DFT results

rhombohedral nickel thallium tin sulfide Ni3TlSnS2 (space group #166) was studied in r2SCAN, where its density ρ equals 7.91 g/cm^3, its decomposition energy (negative if stable) equals 40 meV atom⁻¹, its atomisation energy per atom equals 3.95 eV atom⁻¹ and its density of states at the Fermi energy equals 0.42 per eV per atom.